Calculated properties

r2SCAN+DMFT at 600 K with a fixed double counting, paramagnetic gives NiFeCr3SiC (F-43m) (double counting: fixed, bands: r2scan, kelvin: 600) a band gap of the paramagnetic state from DMFT of 0.0 eV, a max. long-lived local moment m_z (DMFT, PM phase) of 0.67 μB and a maximum instantaneous local moment along a single axis (DMFT) of 2.09 μB.

r2SCAN+DMFT at 600 K with a fixed double counting, paramagnetic gives Ga2Mn3CrHf6N2 (Ima2) a band gap of the paramagnetic state from DMFT of 0.0 eV, a DMFT instantaneous local magnetic moment of 2.62 μB and a DMFT persistent local moment of 1.76 μB.